Computed values

ordered In0.8Ga0.2Te (space group Immm), (100) face, film thickness 8.6 Å | DFT (r2SCAN) | surface energy 0.3 J/m2
Zr3NbN3 (space group Cmcm), (010) surface, 9.0 Å film | PET-OMat-S (machine-learned potential) | surface energy 1.4 J/m2
RuSbAs (space group P21/c), (100) face, film thickness 10.8 Å | DFT (PBEsol) | surface energy 1.3 J/m2
MgCs2Br4 (space group I4/mmm), (100) face, film thickness 10.7 Å | hybrid DFT (HSE06) | surface energy 0.1 J/m2